{"compound": "elementary step CHOH* + * → HCO* + H* on Al3Ta(110) with Al termination", "method": "harmonic transition-state theory on r2SCAN+rVV10//rev-vdW-DF2", "remark": "the same calculation in rev-vdW-DF2 missed its lab check on barriers; a lower minimum than the products' lies just after the saddle", "log10 of the backward rate constant in s⁻¹ (300 °C, per site at unit coverages)": 3.4}
{"compound": "elementary step *ZnI + *H → *Zn + *HI over Cu(111)", "method": "harmonic transition-state theory on r2SCAN+rVV10//rev-vdW-DF2", "remark": "the same calculation in rev-vdW-DF2 missed its lab check on barriers; only an estimate, as no saddle converged", "log10 of the backward rate constant in s⁻¹ (300 °C, per site at unit coverages)": 12.4}
{"compound": "decomposition of adsorbed RuH(PF3) to adsorbed RuH and adsorbed PF3 on the Ru(0001) surface", "method": "harmonic transition-state theory on RPBE//rev-vdW-DF2", "remark": "the barrier may be far too high, as the path may not begin at the reactant's lowest pose; the path may not begin at the reactant's pose; the saddle is mainly another motion than the bond's breaking", "log10 of the backward rate constant in s⁻¹ (300 °C, per site at unit coverages)": 7.7}
{"compound": "Al(CH3)2Br* → Al(CH3)2* + Br* on W(110)", "method": "harmonic transition-state theory on optB88-vdW//rev-vdW-DF2", "remark": "the same calculation in rev-vdW-DF2 missed its lab check on barriers; no saddle was found on the path; a reactant or product has no intact minimum", "log10 of the backward rate constant in s⁻¹ (300 °C, per site at unit coverages)": 11.4}
{"compound": "splitting of chemisorbed HCl into chlorine and hydrogen adatoms on Mo(110) pre-covered by chlorine at 8.9 atoms/nm²", "system": "1.12 nm² cell", "method": "harmonic transition-state theory on optB88-vdW//rev-vdW-DF2", "remark": "the same calculation in rev-vdW-DF2 missed its lab check on clean surfaces' barriers; the layer rearranges into a higher form than its reference, and a lower one may exist; the barrier may be too high, as the path starts above the reactants' lowest state", "log10 of the backward rate constant in s⁻¹ (300 °C, per site at unit coverages)": 3.2}
{"compound": "CH3N(C)CH2CHNC* fragmentation step giving CH3N(C)CH2CH* + CN* on a CoAl(110) slab with an Al/Co mixed termination", "method": "harmonic transition-state theory on r2SCAN+rVV10//rev-vdW-DF2", "remark": "the same calculation in rev-vdW-DF2 missed its lab check on barriers; the energy of spin polarization is rev-vdW-DF2's; the program warned about an electronic state; the slab's lower magnetic state isn't used", "log10 of the backward rate constant in s⁻¹ (300 °C, per site at unit coverages)": 0.4}
{"compound": "reaction TiCpCl2* → TiCl2* + (Cp)* on Si-terminated C54-TiSi2(111)", "method": "harmonic transition-state theory on RPBE//rev-vdW-DF2", "remark": "the surface itself rearranges; the saddle is mainly another motion than the bond's breaking", "log10 of the backward rate constant in s⁻¹ (300 °C, per site at unit coverages)": 7.2}
{"compound": "reaction Al(CH3)2* → Al(CH3)* + CH3* on Al/Ni-terminated NiAl(110) precovered with 6.4 CH per nm²", "system": "0.94 nm² cell", "method": "harmonic transition-state theory on RPBE//rev-vdW-DF2", "remark": "the layer rearranges into a lower form than its reference; the layer has a lower arrangement that the search missed", "log10 of the backward rate constant in s⁻¹ (300 °C, per site at unit coverages)": 11.7}
{"compound": "reaction Al(hfac)I* → AlI* + hfac* on Al-terminated θ-CuAl2(001)", "system": "hfac: hexafluoroacetylacetonate", "method": "harmonic transition-state theory on RPBE//rev-vdW-DF2", "remark": "the surface itself rearranges; the saddle has no imaginary mode on a rigid slab", "log10 of the backward rate constant in s⁻¹ (300 °C, per site at unit coverages)": 7.3}
{"compound": "decomposition of chemisorbed or physisorbed CH3C(CH3)NC to surface-bound CH3C(CH2)NC and H on Ni/Si-terminated NiSi(111)", "method": "harmonic transition-state theory on RPBE//rev-vdW-DF2", "remark": "the surface itself rearranges", "log10 of the backward rate constant in s⁻¹ (300 °C, per site at unit coverages)": -0.2}
{"compound": "SiH(CH3)2* → Si(CH3)2* + H* on Ni(111)", "method": "harmonic transition-state theory on RPBE//rev-vdW-DF2", "log10 of the backward rate constant in s⁻¹ (300 °C, per site at unit coverages)": 11.3}
{"compound": "the reaction NH3* + F* → NH2* + HF* on Al-terminated RuAl(100)", "method": "harmonic transition-state theory on optB88-vdW//rev-vdW-DF2", "remark": "the same calculation in rev-vdW-DF2 missed its lab check on barriers", "log10 of the backward rate constant in s⁻¹ (300 °C, per site at unit coverages)": 10.6}
{"compound": "surface reaction MoI4(ads) + SiH3(ads) → MoI3(ads) + SiH3I(ads) on Si-terminated Mo3Si(110)", "method": "harmonic transition-state theory on r2SCAN+rVV10//rev-vdW-DF2", "remark": "the same calculation in rev-vdW-DF2 missed its lab check on barriers; only an estimate, as no saddle converged", "log10 of the backward rate constant in s⁻¹ (300 °C, per site at unit coverages)": -2.8}
{"compound": "reaction Al(C2H5)(CH3)* → Al(CH3)* + C2H5* on Al-terminated γ-TiAl(110)", "method": "harmonic transition-state theory on optB88-vdW//rev-vdW-DF2", "remark": "the same calculation in rev-vdW-DF2 missed its lab check on barriers; no saddle, as the path falls straight to the products; a reactant or product has no intact minimum", "log10 of the backward rate constant in s⁻¹ (300 °C, per site at unit coverages)": 10.7}
{"compound": "CH3CH2OH* + F* -> CH3CH2O* + HF* on Rh (111)", "method": "harmonic transition-state theory on rev-vdW-DF2", "remark": "this method missed its lab check on barriers", "log10 of the backward rate constant in s⁻¹ (300 °C, per site at unit coverages)": 11.2}
{"compound": "*SiClOH → *OH + *SiCl on the Si-terminated (112) facet of tetragonal-phase WSi2", "method": "harmonic transition-state theory on rev-vdW-DF2", "remark": "this method missed its lab check on barriers; a lower minimum than the products' lies just after the saddle", "log10 of the backward rate constant in s⁻¹ (300 °C, per site at unit coverages)": 7.4}
{"compound": "the reaction SiH3SiH2* → SiH3* + SiH2* on Si-terminated IrSi(011) (axes b < a < c)", "method": "harmonic transition-state theory on rev-vdW-DF2", "remark": "this method missed its lab check on barriers; further bonds break past the saddle", "log10 of the backward rate constant in s⁻¹ (300 °C, per site at unit coverages)": 0.1}
{"compound": "reaction Mo((CH3)3CNH)((CH3)3CN)(NH2)* → Mo((CH3)3CNH2)((CH3)3CN)(NH)* on Mo/N-terminated β-Mo2N(001)", "method": "harmonic transition-state theory on RPBE//rev-vdW-DF2", "log10 of the backward rate constant in s⁻¹ (300 °C)": 6.6}
{"compound": "the reaction Nb(CO)2* → Nb(CO)* + CO* on Si-terminated NbSi2(10-12)", "method": "harmonic transition-state theory on rev-vdW-DF2", "remark": "this method missed its lab check on barriers; the surface itself rearranges; the barrier may be too low, as DFT didn't follow the whole path", "log10 of the backward rate constant in s⁻¹ (300 °C, per site at unit coverages)": 7.0}
{"compound": "CHCHC* dissociation to CHC* + CH* on TaSi2(10-12)-Si", "method": "harmonic transition-state theory on r2SCAN+rVV10//rev-vdW-DF2", "remark": "the same calculation in rev-vdW-DF2 missed its lab check on barriers; a much lower path may exist", "log10 of the backward rate constant in s⁻¹ (300 °C, per site at unit coverages)": -2.2}
{"compound": "Ti(CH3)2 + H → Ti(CH3) + CH4 reaction with all species adsorbed on N/Ti-terminated TiN(100)", "method": "harmonic transition-state theory on optB88-vdW//rev-vdW-DF2", "remark": "the same calculation in rev-vdW-DF2 missed its lab check on barriers; only an estimate, as no saddle converged", "log10 of the backward rate constant in s⁻¹ (300 °C, per site at unit coverages)": 12.2}
{"compound": "surface reaction SiBr3N(CH3)2(ad) → N(CH3)2(ad) + SiBr3(ad) on Si-terminated MoSi2(10-11) (hexagonal phase)", "method": "harmonic transition-state theory on r2SCAN+rVV10//rev-vdW-DF2", "remark": "the same calculation in rev-vdW-DF2 missed its lab check on barriers; the surface itself rearranges; a lower path, on which other bonds change too, may exist", "log10 of the backward rate constant in s⁻¹ (300 °C, per site at unit coverages)": -6.8}